Mn1 O5 Se2 (C2/c) by HSE → electronic permittivity 3.47, refractive index 1.86, birefringence 0.250, reflectance below the gap 0.091, electronic polarisability 12.3 Å³ per formula unit
CdInSbTe (R3m) by r2SCAN+rVV10 and r2SCAN → mean electronic permittivity 10.96